rev-vdW-DF2 predicts that the saddle-point configuration for an inward H hop at the Cu(110) surface (1.8 H/nm², most stable surface site ↔ most stable subsurface site within the top 2.15 Å) has a lower of the two H vibrational frequencies perpendicular to the path (host atoms fixed) of 1330 cm⁻¹ and a vibrational wavenumber of H in the frozen host (upper of two modes normal to the path) of 1395 cm⁻¹.

rev-vdW-DF2 gives subsurface interstitial H under the Ir(111) surface (the most weakly bound atom of an adsorbed layer of 10.3 H atoms/nm² (6 per cell), with the others left on the surface, most stable site up to 2.15 Å deep) (remark: metastable, as a structure with another adatom moved lies lower) a lowest of the three H normal-mode frequencies in a rigid host of 626 cm⁻¹, a H vib. freq. (fixed host, 2nd highest of 3 modes) of 790 cm⁻¹ and a highest of the three vibrational frequencies of H (host atoms fixed) of 1525 cm⁻¹.